We ran DFT (r2SCAN) on Pd10Sr2H [Cmm2, No. 35] and found that its net moment is 0.0 μB/atom.

We ran DFT (r2SCAN) on AlAuZn2S4 [I-42m, No. 121] and found that its electronic permittivity by r2SCAN is 6.08.

When chlorine in an interstitial position in Sc2Te3 [Fddd, No. 70] is calculated with r2SCAN+rVV10, against HSE06's band edges, the defect's donor level, below the conduction-band bottom is 0.30 eV, the defect's acceptor level, above the valence-band top is 0.30 eV and the defect's deepest level, from the nearer band edge is 0.30 eV.

We ran DFT (r2SCAN) on V5TiC6 [C2/m, No. 12] and found that its computed band gap is 0.0 eV.

We ran the study of a defect in HSE06 (with r2SCAN+rVV10's lattice and size correction) on substitutional hafnium on the strontium site in In2SrTe2Se2 [Cccm, No. 66] and found that its defect's deepest level by HSE06, from the nearer band edge is 0.94 eV.

We ran r2SCAN+rVV10 on the (331) surface of W3Ta [Fm-3m, No. 225] and found that its surface energy is 4.0 J/m2.

When PdFe3Sb8 [P2/m, No. 10] is calculated with DFT (r2SCAN), the volume is 21 Å³/atom.

When ordered Mg0.5Zn0.5Te [P-4m2, No. 115] is calculated with r2SCAN+rVV10, the net moment is 0.0 μB/atom.

When the (1-10) surface of Na7Sr8CaMn8H48 [F222] is calculated with DFT (r2SCAN), the surface energy is 0.4 J/m2.

We ran r2SCAN+rVV10 on Al8Cu4Th [I4/mmm, No. 139] and found that its shear modulus is 63 GPa and its Young's modulus is 160 GPa.

We ran DFT (r2SCAN) on the (001) surface of Zr3Ge2 [P4/mbm, No. 127] (slab: large) and found that its adsorption energy of H by r2SCAN is -1.26 eV.

We ran the study of a defect (r2SCAN+rVV10, against HSE06's band edges) on zinc in an interstitial position in ordered Mg0.5Hg0.5Se0.5S0.5 [R3m, No. 160] and found that its defect's formation energy in mid-gap, under the growth that favours it is 1.02 eV and its interstitial's formation energy in mid-gap, from its element is -0.13 eV.

We ran DFT (r2SCAN) on Rh2B [Pnma, No. 62] and found that its energy of formation is -0.2 eV/atom.

We ran DFT (r2SCAN) on Cu2KS3 [Cmcm, No. 63] and found that its volume is 21 Å³/atom.

We ran the study of adsorption in HSE06 (starting from r2SCAN+rVV10's structures) on the (010) surface of Cu4S3I [Pmn2_1, No. 31] and found that its adsorption energy of CO by HSE06 is -0.47 eV.

We ran r2SCAN+rVV10 on the (001) surface of Ti2HfGe [Cmcm, No. 63] and found that its surface energy is 2.3 J/m2.

When ordered CdSnSb0.5As1.5 [C2, No. 5] is calculated with hybrid DFT (HSE06), the computed least direct gap is 0.18 eV and the computed band gap with spin-orbit coupling is 0.05 eV.

When a neutral palladium monovacancy in Heusler AlPd2Sc [Fm-3m, No. 225] (Pd-rich) is calculated with DFT (LDA), the defect formation energy is 1.6 eV.

We ran r2SCAN+rVV10 on the (10-14) surface of KTbS2 [R-3m] (remark: 4f levels left out) and found that its semilocal electron affinity is 2.52 eV and its semilocal ionisation energy is 5.11 eV.

We ran G0W0 from r2SCAN on KSi2P3 [C2/c] and found that its computed least direct gap by G0W0 with spin-orbit coupling is 2.08 eV and its computed excess of the least direct gap over the band gap by G0W0 with spin-orbit coupling is 0.10 eV.

When Ba8CoNb6O24 [P-3m1] is calculated with DFT (r2SCAN), the density is 6.33 g/cm³, the energy above competing phases is 0 meV/atom and the cohesive energy is 6.39 eV/atom.

We ran DFT (r2SCAN) on chalcopyrite SnBeAs2 [I-42d, No. 122] and found that its energy of formation is -0.3 eV/atom.

We ran DFT (r2SCAN) on the (331) surface of OsHfAs [F-43m, No. 216] and found that its surface energy is 1.4 J/m2.

We ran r2SCAN+rVV10 on Sc3GeTe2 [P-3m1] and found that its net moment is 0.0 μB/atom.